{"compound": "W2NbSi6", "space_group": "Fmmm, No. 69", "system": "(001) face, 13.7 Å film", "method": "DFT (PBE)", "remark": "doubtful: it includes the strain energy of another functional's geometry", "surface energy σ [J/m^2]": 2.35}